DFT results

Calculations on BaTiO3 [P4mm, no. 99] (tetragonal perovskite, (010)[101] shear, other stresses relaxed) with RPBE (remark: the same calculation in r2SCAN missed its lab check; in r2SCAN the structure is unstable, or nearly so, even before it's strained; the structure may change to another form before the highest stress; the functionals may not fail in the same way; earlier instabilities weren't tested) yield an ideal shear strength (ISS) taken as the first peak in true stress of 7.69 GPa.